DFT results

| formula | symmetry | system | theory | remark | result |
|---|---|---|---|---|---|
| CO on clean W(110) | - | adsorbed as the whole molecule, 0.88 per square nanometre | vdW-DF2 | - | shortest interfacial C-W bond, adsorbate C to substrate W 2.03 angstrom |
| gaseous Hf(NMe2)3(NEtMe)⁺ | - | doublet, cation of: tris(dimethylamido)(ethylmethylamido)hafnium | ωB97X-D3(BJ) | - | q_Hirshfeld(Hf) 0.72 e; min. Hirshfeld charge, single NMe2 ligand -0.04 e; most positive Hirshfeld fragment charge of a dimethylamido (NMe2) ligand -0.03 e; Hirshfeld charge on the NEtMe ligand 0.41 e; Hirshfeld Nα − Nβ for the Hf atom 0.00; min. Hirshfeld spin pop., single NMe2 ligand 0.01 |
| the gas-phase dissociative electron attachment e⁻ + Zr(SiH3)Cl3 → ZrCl3 + SiH3⁻ | - | - | r²SCAN-D4//ωB97X-D3(BJ) | not checked against measurements | thermodynamic threshold (T = 0 K) 0.96 eV |
| bare monoclinic ZrO2(-111) substrate | - | ordered monolayer of the phosphonic acid C10H6F17O3P (R-PO(OH)2 → RPO3H* + H*, R = 1H,1H,2H,2H-perfluorodecyl, H* on a surface anion), molecular coverage 2.25 nm⁻², 1 per periodic cell | rev-vdW-DF2 | not checked against measurements; protons moved, so the layer isn't quite the equation's product | energy of reaction per attached molecule starting from the unfunctionalised substrate and the gas (negative if downhill) -4.02 eV; ΔE_rxn per unit area (vs uncoated surface + gas, negative if exothermic) -9.1 eV/nm² |
| clean Mo(110) surface | - | Si atom (bonded to 2 H, and to 3 Mo of the surface) of intact adsorbed SiH4, at a coverage of 0.89/nm² | r²SCAN+rVV10 | partly dissociated, with a bond stretched by over 18%; at best metastable, as a reacted form is lower | shortest Si–H bond length 1.48 angstrom; maximum Si–H bond length 1.70 angstrom; closest Si–Mo contact distance to the surface 2.51 angstrom; d_max(Si–Mo_surf) 2.61 angstrom; height above the topmost non-hydrogen atom of the adsorbate-free surface 1.9 angstrom |
| antipolar orthorhombic Pbca Hf0.5Zr0.5O2 with cation fractions of 3.12% lutetium and 3.12% tantalum | - | cell and ions relaxed to zero stress, single Hf15Zr15LuTaO64 SQS cell | DFT (PBEsol) | not checked against measurements | shortest edge length of the pseudo-cubic unit cell 5.007 angstrom; bpc (apc ≤ bpc ≤ cpc) 5.061 angstrom; max(apc, bpc, cpc) 5.233 angstrom |
| LuCd2 | P6/mmm | - | LAK | not checked against measurements; the lattice has imaginary phonons at 295 K in one or more functionals | spin-summed Fermi surface area 28.8 Å⁻²; average Fermi velocity 8.08 ×10⁵ m/s; N(EF) 0.583 states/(eV atom) |
| the reaction HCO* → CO* + H* on Ir(111) | - | - | harmonic transition-state theory on optB88-vdW//rev-vdW-DF2 | the same calculation in rev-vdW-DF2 missed its lab check on barriers | 200 °C forward rate constant, log10(k/s⁻¹) 8.9; 300 °C forward rate constant, log10(k/s⁻¹) 9.7; 400 °C forward rate constant, log10(k/s⁻¹) 10.3; lg(k_rev/s⁻¹) at 300 °C, site-normalised, unit coverages -1.4 |
| InGaZnO4 with an amorphous structure | - | In atom (bonded to 5 O; 2.96 Å from the defect) at interstitial H (charge -1; as H on metal; nearest metals Zn at 1.7 Å, Zn at 1.7 Å, Ga at 2.2 Å, In at 2.8 Å and In at 3.0 Å) | DFT (r2SCAN) | not checked against measurements; a learned potential made the glass; usually not the lowest form at this charge; without the cell's charged background, about 0.2 eV higher per unit of positive charge; with the core hole its sign may differ | initial-state In 1s core-level shift (CLS) from the mean In binding energy in the defect-free film -0.17 eV; ΔEB(In 1s, initial state) with respect to the same site in the defect-free cell -0.24 eV |
| polar orthorhombic (Pca21) ZrO2 with Y on 6.25% of the cation sites, Gd on 6.25% of the cation sites and compensating vacancies on 3.12% of the O sites | - | stress-free, one quasi-random Zr28Y2Gd2O62 cell, single domain, axis 1 the long one and 3 along the polarization as counted from fluorite | DFT (r2SCAN) | not checked against measurements; a more distorted form of the stress-free polar phase is lower | elastic stiffness constant C11 323 GPa; elastic stiffness constant C22 359 GPa; elastic stiffness constant C33 373 GPa; elastic stiffness constant C23 131 GPa; elastic stiffness constant C13 111 GPa; elastic stiffness constant C12 133 GPa |
| cubic Cs2AgAuCl6 | Fm-3m | r2SCAN-relaxed structure | hybrid DFT (HSE06) | without dispersion, so weakly bound layers or chains may lie too far apart | G/A (ballistic) across (001) 0.176 ×10¹⁵ S/m²; G/A (ballistic) across (110) 0.200 ×10¹⁵ S/m²; G/A (ballistic) across (111) 0.200 ×10¹⁵ S/m² |
| MgI(g) + e⁻ → Mg(g) + I⁻(g) | - | - | B2GP-PLYP-D3(BJ)//ωB97X-D3(BJ) | not checked against measurements | thermodynamic threshold (T = 0 K) -0.93 eV |